| crystal | space group | case | method | remark | result |
|---|---|---|---|---|---|
| the gas-phase protolysis TiBr2Cl2 + HCl → TiBrCl3 + HBr | - | - | PW6B95-D3(BJ)//ωB97X-D3(BJ) | the same calculation in ωB97M-V missed its lab check on activation energies | activation enthalpy at 298 K (from separated reactants, singlet path) 51.8 kJ/mol |
| bimolecular oxidative-addition reaction between IrCl₃(g) and CH₄(g) producing IrH(CH₃)Cl₃(g) | - | - | ωB97X-D3(BJ) | - | transition-state entropy at 298 K and 1 bar (relative to the separated reactants, triplet path) -141.3 J/(mol K); zero-point contribution to the transition-state enthalpy (relative to the separated reactants, triplet path) -3.1 kJ/mol |
| the gas-phase protolysis Ga(C2H5)I2 + HI → GaI3 + C2H6 | - | - | ωB97M-V//ωB97X-D3(BJ) | - | Eckart tunneling factor at the highest transition state (100 °C) 2.2; Eckart tunneling factor at the highest transition state (200 °C) 1.6; Eckart tunneling factor at the highest transition state (300 °C) 1.4; Eckart tunneling factor at the highest transition state (400 °C) 1.2 |
| aqueous reaction NH2OH + H16Si10 (SMILES [SiH2]1[SiH]2[SiH2][SiH]3[SiH2][SiH]1[SiH2][SiH]([SiH2]2)[SiH2]3) → H17NOSi10 (SMILES NO[Si]12[SiH2][SiH]3[SiH2][SiH]([SiH2][SiH]([SiH2]3)[SiH2]1)[SiH2]2) + H2 | - | 1 M undissociated species in pure water, implicit solvent only | ωB97M-V/SMD//B3LYP-D4 | checked against only a few measurements | Gibbs energy of reaction at 25 °C -30.6 kJ/mol; electronic energy of reaction -30.0 kJ/mol |
| unbroken Ga-O bond near the interface between amorphous SiO$_2$ and β-Ga$_2$O$_3$($\bar{2}$01) | - | 0.0 Å into the β-Ga2O3 from interface 1, total charge 0, reaction: Ga-O + NH3 → Ga-NH2 + H-O | HISS | one path at one site in one model; an end point may not be fully relaxed; the climb out of an intermediate well exceeds this barrier; more than one step, with one saddle converged; not checked against measurements | reverse barrier 0.11 eV |
| free-standing HfO$_2$ slab (parent phase: monoclinic P21/c, orientation: ($\bar{1}$11), cation layers: 6) | - | 2 H$_2$O per face per 44 Å² cell, 2 Y_Hf and 1 O vacancy, second-layer cation dopants | LDA on r2SCAN+rVV10 geometries | not checked against measurements | solution energy (taking up bixbyite Y2O3 and giving off monoclinic HfO2) 0.498 eV per Y |
| the gas-phase protolysis InCp + HI → InI + CpH | - | - | PW6B95-D3(BJ)//ωB97X-D3(BJ) | the same calculation in ωB97M-V missed its lab check on activation energies | activation enthalpy at 298 K (from separated reactants, singlet path) 30.4 kJ/mol |
| Ti(CH$_2$)Cl$_3$ on Si/Ti-terminated Ti$_5$Si$_3$(0001) | - | - | optB88-vdW//rev-vdW-DF2 | the same calculation in rev-vdW-DF2 missed its lab check; the program warned about an electronic state | formation energy (against Ti(s), CH4(g), HCl(g) and H2(g)) -5.90 eV |
| hafnium disilicide | Cmcm, #63 | isolated [001] wire in vacuum, 1.54 nm in diameter,, 42 atoms per unit cell, composition Hf$_{14}$Si$_{28}$ | PBEsol on rescaled r2SCAN geometries | this method missed its lab check on elements' work functions; partly reconstructed from the ideal cut | work function 4.18 eV |
| m-zirconia | - | H$_{\mathrm{i}}$–Ta$_{\mathrm{Zr}}$ complex, charge +1, spin 1/2, about C1 symmetry, nucleus: O with 1 Ta at 2.15 Å and 3 Zr at 2.18 to 2.28 Å, 2.15 Å from the atom with the most spin | PBEsol on HSE06 geometries | this charge is never the stable one | isotropic ¹⁷O hyperfine coupling a -0.61 MHz; axial ¹⁷O hyperfine coupling b (A∥ = a + 2b) -3.03 MHz; quadrupole coupling eQVzz/h of ¹⁷O 1.10 MHz; net spin on the atom (in its Voronoi cell) 0.028 electrons |
| otherwise H-terminated Si(001)-2×1 | - | band of the rock of GeH3 bonded to Sn (2 modes per cell) at the reacting site after the step Ge2H6(g) → GeH3* + GeH3* (at the two atoms of one dimer (bare Si and bare Sn)), A$_{cell}$ = 2.4 nm² | r2SCAN+rVV10 | the product may have lower forms | share of the named motion in the band 77 % |
| amorphous oxide of Ga and Zn in the atomic ratio 2:1 | - | O atom (neighbours Ga at 1.85 Å (which has 4 O), Ga at 1.85 Å (4 O), Zn at 2.02 Å (4 O)), quenched, defect-free, sample ID 4 | r²SCAN | not checked against measurements; a learned potential made the glass | initial-state O 1s binding-energy shift (relative to its element's mean in the defect-free film) -0.03 eV |
| fluorinated rutile TiO$_2$(110) after reconstruction, featuring terminal and bridging F, where each of 2.6 O per nm² is replaced by 2 F | - | A = 1.15 nm² per surface cell | RPBE//r2SCAN+rVV10 | a rebuilt layer, which a real surface needn't reach; sensitive to the slab's thickness | shift of the vacuum level from the unmodified surface (against the potential deep in the slab) 0.07 eV |
| wurtzite AlN | P63mc | Cr on Al's site, charge -2, spin 5/2, about C3v symmetry, nucleus: Al with 4 N at 1.88 to 1.89 Å, 5.1 Å from the atom with the most spin | DD-PBE0 on HSE06 geometries | - | quadrupole coupling eQVzz/h of ²⁷Al -0.61 MHz; net spin on the atom (in its Voronoi cell) 0.004 electrons |
| sapphire (alumina) | - | Y$_{\mathrm{Al}}$–Y$_{\mathrm{Al}}$ complex, charge +2, spin 1, about C1 symmetry, nucleus: O with 3 Al at 1.89 to 2.01 Å and 1 Y at 2.52 Å, 7.33 Å from the atom with the most spin | HSE | - | isotropic ¹⁷O hyperfine coupling a -24.0 MHz; axial ¹⁷O hyperfine coupling b (A∥ = a + 2b) -48.7 MHz; quadrupole coupling eQVzz/h of ¹⁷O -10.1 MHz; field-gradient asymmetry η 0.28; net spin on the atom (in its Voronoi cell) 0.607 electrons; net s spin on the atom (in its PAW sphere) 0.010 electrons |
| inward diffusion of O at the Si-terminated PtSi(011) surface | - | axes b < a < c, 1.3 O atoms/nm², from its most stable site on the surface to that up to 2.37 Å deep | rev-vdW-DF2 + harmonic transition-state theory | not checked against measurements; metastable, as a structure with a displaced host atom lies lower; the saddle leads to a state with a displaced host atom | log10 of the rate constant in s⁻¹ (200 °C) -15.6; log10 of the rate constant in s⁻¹ (300 °C) -10.8; log10 of the rate constant in s⁻¹ (400 °C) -7.4 |
| organosilicate glass (SiCOH) with one methyl group to three Si (modelled as Si30C10O55H30) | - | one HCl molecule, at one cell's bottleneck, centred 1.07 Å from the nearest atom of the undisturbed glass, closest contact H to O 1.76 Å | r2SCAN+rVV10 | not checked against measurements; the glass is a bond-switching model; one of the path's saddles is unconfirmed, so the barrier may be too low; the top is approximate, as no saddle converged | barrier to permeation (highest point of the easiest path through the glass, relative to the free gas) 0.25 eV; barrier to diffusion (highest point of the easiest path through the glass, relative to the lowest site) 0.69 eV; zero-point correction to the barrier to permeation 0.06 eV |
| reaction IrCl(CO)3* → IrCl(CO)2* + CO* on Si-terminated IrSi(011) (axes b < a < c) precovered with 3.8 N(CH3)2 per nm² | - | lateral cell area: 1.57 nm² | harmonic transition-state theory on optB88-vdW//rev-vdW-DF2 | the same calculation in rev-vdW-DF2 missed its lab check on clean surfaces' barriers; it may split as it lands; the saddle has no imaginary mode on a rigid slab; may be too fast, as any rise to the separated fragments isn't counted | log10 of the forward rate constant in s⁻¹ (200 °C) 12.4; log10 of the forward rate constant in s⁻¹ (300 °C) 12.4; log10 of the forward rate constant in s⁻¹ (400 °C) 12.4 |
| beta-Ga2O3 | C2/m | Ca on Ga's site, charge +1, spin 1, on the Ga site with 6 O at a mean 2.00 Å, about C1 symmetry, nucleus: Ga with 4 O at 1.81 to 1.88 Å, 3.59 Å from the atom with the most spin | PBEsol on HSE06 geometries | the isotropic part lacks core polarization | isotropic ⁶⁹Ga hyperfine coupling a -26.8 MHz; axial ⁶⁹Ga hyperfine coupling b (A∥ = a + 2b) -0.61 MHz |
| 4H-silicon carbide | - | Si$_{\mathrm{C}}$–N$_{\mathrm{C}}$ complex, 4H polytype, charge -1, Cs symmetry, atom: the defect's N, with 4 Si as neighbours | RPBE at r2SCAN's lattice | the structure may be metastable in r2SCAN; may depend on the cell's size and k-points | single-atom (Einstein) wavenumber (stiffest axis, with all other atoms held) 682 cm-1 |
| hydrogen interstitial near the interface between orthorhombic HfO$_2$(100) and amorphous Al$_2$O$_3$ | - | 1.5 Å into the orthorhombic HfO2 from interface 1, bonded to 1 Hf + 1 O at charge +1, bonded to 2 Hf at charge -1, Fermi level at the VBM of orthorhombic HfO2, against H2 molecules | HISS | one site in one model; not checked against measurements | formation energy (charge +1) -3.57 eV; formation energy (charge -1) 5.76 eV |
| gas-phase reaction HfCpCl3 + Si(OCH3)(OSiH3)3 → Hf(CH3O)Cl3 + Si(OSiH3)3(cyclo[CHCHCHCHCH]) | - | second reactant: a molecular model of a methoxy group; surface modeled: silica | ωB97M-V//ωB97X-D3(BJ) | not checked against measurements; another of the model's groups binds in the highest saddle, which may lie too low | activation enthalpy at 298 K (from separated reactants, singlet path) 111.6 kJ/mol |
| CH$_2$OH on Mo(321) with 1.2 preadsorbed C$_6$H$_6$ per nm² | - | lateral cell area: 1.67 nm² | r2SCAN+rVV10//rev-vdW-DF2 | the same calculation in rev-vdW-DF2 missed its lab check on clean surfaces; the clean surface's cell may differ in width | change in adsorption energy from the clean surface (positive if weaker) 0.10 eV |
| bare RuAl(110) | - | ordered monolayer of the carboxylic acid C19H38O2 (R-COOH → RCOO* + ½ H2, R = octadecyl) | optB88-vdW on rev-vdW-DF2 geometries | not checked against measurements; r2SCAN+rVV10's magnetism here may be an artefact; a small difference, which magnifies errors | reaction energy per added molecule (on going from 3.19 to 3.99 per nm², negative if favourable) -4.1 eV; reaction energy per added molecule (on going from 3.99 to 5.32 per nm², negative if favourable) -3.7 eV |
| Ti–N hydrolysis step in wet etching of surface-oxidized titanium nitride by pure water (Ti(OH)$_3$-NHTi(OH)$_3$ cluster) | - | hydrolyzed in pure water, 3 more waters included explicitly | ωB97M-V/SMD//B3LYP-D4 | this method missed its lab check; includes the metal's uptake of water; the metal may hold too few waters; forms with a further bridge, which can be much lower, were left out | Gibbs energy of the reactant complex relative to the separated reactants (25 °C) -21.1 kJ/mol; Gibbs energy of the transition state relative to the separated reactants (Ti-N breaks, 25 °C) -7.3 kJ/mol; Gibbs energy of the product complex relative to the separated reactants (25 °C) -84.9 kJ/mol |
| am-SiO$_2$ with a surface F concentration of 4.1 at./nm² | - | Hf atom (bonded to 3 N and 5 C, and to O of the surface) of intact adsorbed HfCp(NMe2)3, surface concentration Γ = 0.69 nm⁻² | r2SCAN+rVV10 | one small patch, and a learned potential made the glass; the surface is metastable, as it has a lower form | shortest bond length Hf-N 2.03 Å; longest bond length Hf-N 2.37 Å; shortest bond length Hf-C 2.47 Å; longest bond length Hf-C 2.54 Å; bond length Hf-O (to the surface) 2.27 Å; height above the adsorbate-free surface's top heavy atom 1.6 Å |
| substitutional Zr at the Co site 0.9 Å below the Co/Si-terminated CoSi(100) surface | - | optimized geometry has Zr off its nominal site | r2SCAN+rVV10 on rescaled rev-vdW-DF2 geometries | the same calculation in rev-vdW-DF2 missed its lab check on pure metals; the slab may have a lower magnetic state; run without spin, though it may be magnetic; a host atom moved far off its site | segregation energy (from the like site 4.3 Å deep, negative if this site is favored) -3.61 eV |
| bare (100) surface of TiN | - | ordered monolayer of the alcohol C4H10O (R-OH → RO* + ½ H2, R = butyl), molecules packed at 3.2 per nm², 2 to a cell | rev-vdW-DF2 | not checked against measurements | reaction energy per molecule (from the uncoated surface and the gas, negative if favourable) -1.61 eV; reaction energy per area (from the uncoated surface and the gas, negative if favourable) -5.2 eV/nm²; work function of the uncoated surface 3.18 eV |
| rhombohedral perovskite lanthanum aluminate | - | Br$_{\mathrm{i}}$, in the lowest-energy configuration along its migration path | HSE | rough, as the host's stress is far from linear; a rival form or path lies close; depends on the cell's size; not checked against measurements | relaxation volume (charge +1, Fermi level at the valence band top) 33.5 Å³; relaxation volume (charge +1, Fermi level at the conduction band bottom) 32.0 Å³ |
| cubic Y2O3 | Ia-3 | F on O's site next to F on O's site, charge 0, atom: F with 4 Y at 2.28 to 2.56 Å, 1 F at 2.48 Å and 3 O at 2.77 to 2.88 Å, part of the defect | r2SCAN ΔSCF | such values missed their lab check, which had only other elements | core-level F 1s binding-energy shift (relative to F on O's site at charge +1) -0.53 eV; initial-state part of the F 1s shift (relative to F on O's site at charge +1) -0.54 eV; final-state (screening) part of the F 1s shift (relative to F on O's site at charge +1) 0.01 eV |
| dissociation of adsorbed Al(CH$_3$)$_2$Cl into adsorbed Al(CH$_3$)$_2$ and Cl on CO-precovered Al/Co-terminated CoAl(110) (6.6 CO/nm²) | - | lateral cell area: 0.91 nm² | optB88-vdW//rev-vdW-DF2 | the same calculation in rev-vdW-DF2 missed its lab check on clean surfaces' barriers | activation barrier from the adsorbed reactant 0.67 eV |
| Si(CH$_3$)(OH)$_2$–OSiH$_3$ + HF$_2$⁻(aq) (Si–O cleavage, low-k SiCOH cluster model) | - | associative path, 1 extra explicit water, 1 M etchant | DLPNO-CCSD(T)/CBS//B3LYP-D4 plus ωB97M-V/SMD solvation | this method missed its lab check; with so few waters the barrier may be far off | Gibbs energy barrier at 25 °C (largest rise from the reactants or any minimum reached first) 56.2 kJ/mol; log10 of the Eyring rate per bond in s⁻¹ (25 °C, 1 mol/L of etchant) 3.0 |